{"formula": "wurtzite AlN", "sg": "P63mc", "case": "Hf on Al's site next to Sc on Al's site, charge -1, spin 1, about Cs symmetry, nucleus: Al with 4 N at 1.84 to 1.89 Å, 3.24 Å from the atom with the most spin, mean of 2 alike", "xc": "PBEsol on HSE06 geometries", "remark": "the isotropic part lacks core polarization", "isotropic ²⁷Al hyperfine coupling a [MHz]": 15.8, "axial ²⁷Al hyperfine coupling b (A∥ = a + 2b) [MHz]": 0.80}
{"formula": "α-Al2O3", "sg": "R-3c, No. 167", "case": "sodium-for-aluminum substitution, charge +1, spin 3/2, about C3 symmetry, nucleus: Al with 6 O at 1.83 to 2.00 Å, 1.86 Å from the atom with the most spin, mean of 3 alike", "xc": "r2SCAN on HSE06 geometries", "remark": "the ground state is unsure; the isotropic part lacks core polarization", "isotropic ²⁷Al hyperfine coupling a [MHz]": -5.54, "axial ²⁷Al hyperfine coupling b (A∥ = a + 2b) [MHz]": 0.26}